We ran rev-vdW-DF2 on Tl2GeAs2S6 in P-3 and found that its net spin moment is 0.00 μ_B/atom. We ran r²SCAN on InCN2 in R-3m and found that its net spin moment is 0.00 μ_B/atom. When SnS2 in R-3m is calculated with r²SCAN+rVV10, the net spin moment is 0.00 μ_B/atom. We ran LDA on intermetallic Ba2Pt in Pnma and found that its net spin moment is 0.00 μ_B/atom. When Na2ZnSi5 in I-42d is calculated with GGA-PBE, the net spin moment is 0.00 μ_B/atom. We ran r²SCAN on B2TeO6 in P21/c and found that its net spin moment is 0.00 μ_B/atom. When KIr2As2 in I4/mmm is calculated with r²SCAN, the net spin moment is 0.00 μ_B/atom. We ran r²SCAN on Th2Au2Al in P4/mbm and found that its net spin moment is 0.00 μ_B/atom. When Rb2Tl2BaV2O8 in R-3m is calculated with r²SCAN+rVV10, the net spin moment is 0.00 μ_B/atom. We ran r²SCAN on RaGaSiH in P3m1 and found that its net spin moment is 0.00 μ_B/atom. We ran r²SCAN+rVV10 on RbTlSe in P4/nmm and found that its net spin moment is 0.00 μ_B/atom. We ran r²SCAN+rVV10 on sodium tetrathiovanadate in P-421c and found that its net spin moment is 0.00 μ_B/atom. When the potassium thorium selenide KThSe4 in Cmmm is calculated with GGA-PBEsol, the net spin moment is 0.00 μ_B/atom. When the barium lead molybdenum oxide Ba2PbMoO6 in R3 is calculated with r²SCAN, the net spin moment is 0.00 μ_B/atom. When Zn2NCl in I-42d is calculated with r²SCAN+D4, the net spin moment is 0.00 μ_B/atom. When Zn2(HPO3)2·5H2O in P-1 is calculated with r²SCAN, the net spin moment is 0.00 μ_B/atom. We ran r²SCAN on NiF3 in R-3 and found that its net spin moment is 0.25 μ_B/atom. When the lithium copper germanide Li2CuGe2 in I41/amd is calculated with r²SCAN, the net spin moment is 0.00 μ_B/atom. When cotunnite-type calcium hydride is calculated with r²SCAN, the net spin moment is 0.00 μ_B/atom. When Hf3Ir3GeSi2 in P-62m is calculated with r²SCAN, the net spin moment is 0.00 μ_B/atom. We ran GGA-PBEsol on intermetallic LaCuIn in P-62m and found that its net spin moment is 0.00 μ_B/atom. When Nb6C3P2Cl2 in P-3m1 is calculated with r²SCAN+rVV10, the net spin moment is 0.00 μ_B/atom. We ran HSE on AlCl3F6 in R-3 and found that its net spin moment is 0.00 μ_B/atom. When intermetallic Na2Sr2Pd in I4/mmm is calculated with r²SCAN, the net spin moment is 0.05 μ_B/atom.